O vacancy near the interface of amorphous HfO2 on single-layer WS2, 5.2 Å into the amorphous HfO2 from interface 1, at a site bonded to 4 Hf by TASK (remark: one site in one model; one charge is only metastable; the same calculation in HSE06 missed its lab check) -> energy separation from the monolayer WS2 VBM up to the (+1/0) transition level 2.28 eV